DFT results

crystal; case; theory; remark; result
rutile SnO2(110) bearing terminal and bridging OH at 4.7 and 4.7 nm⁻² respectively; "Zn atom (in HOZn; bonded to O, and to 2 O of the surface) of the adsorbed product of the step O-ZnEt* + H2O → O-Zn(OH)* + C2H6 (earlier: ZnEt2 binds at O-H and loses Et as C2H6), at a coverage of 0.78/nm²"; HSE06 ΔSCF on r²SCAN+rVV10 geometries; "not checked against measurements; the product may have lower forms"; Zn 2p3/2 binding energy shift with respect to the Zn atom bonded to 2 C in ZnEt2 vapour -0.79 eV
hydroxylated monoclinic HfO2(-111) surface (2.3 terminal OH/nm², 2.3 bridging OH/nm²); Zn atom (bonded to 2 C, and to O and Hf of the surface) of intact adsorbed ZnMe2, at a coverage of 0.76/nm²; PBEsol ΔSCF on r²SCAN+rVV10 geometries; not checked against measurements; core-level Zn 2p3/2 binding-energy shift (relative to Zn bonded to 2 C in gaseous ZnMe2) -1.95 eV